Crystal & System & Theory & Remark & Quadrupole coupling C_Q of ¹⁷O [MHz] \\
\hline
non-crystalline InGaZnO4 & O atom (bonded to 1 Ga and 2 Zn; 3.00 Å from the defect) at interstitial H (charge -1; as H on metal; nearest metals Zn at 1.7 Å, Ga at 1.7 Å, Zn at 2.7 Å, Ga at 3.2 Å and Ga at 3.2 Å) & LAK on r2SCAN geometries & such values missed their lab check; a learned potential made the glass; usually not the lowest form at this charge & 5.11 \\